DFT results

transition-state theory on HSE06-D3(BJ)//r2SCAN+rVV10 gives HfCl4 adsorbed on a full inhibitor layer of (dimethylamino)trimethylsilane (bound by SiMe3(NMe2) + H* → SiC3H9* + C2H7N; 0.7 per nm²) on methylated amorphous SiO2 with 2.8 × 10¹⁴ Si-CH3/cm² and 1.4 × 10¹⁴ OH/cm² (SiOCH model) (lateral cell area 1.45 nm², under 10 Pa of gas) (remark: not checked against measurements; one patch of a glass that a learned potential made; the slab may have a lower form; with estimated vibrations) a log10(equilibrium coverage) of the molecularly adsorbed species at 250 °C, as a fraction of sites and with reactions neglected of -7.4.